Simulation summary

With DFT (r2SCAN), we obtain for Ga2Zn4Zr3 (C2/m) a density of electronic states at εF of 0.38 per eV per atom.

Calculations on VK4Br6 (R-3c) with r²SCAN+U+rVV10 yield a shortest V–Br bond length of 2.68 Å and a shortest K–Br bond length of 3.18 Å.

With hybrid DFT (HSE06), we obtain for SrAl2Cl8 (strontium tetrachloroaluminate) (P2/c) a computed energy band gap of 6.75 eV.

Calculations on Pd3PtAg4 (Immm) with DFT (r2SCAN) yield a ⟨ε2^inter⟩ (800–2500 nm) of 22.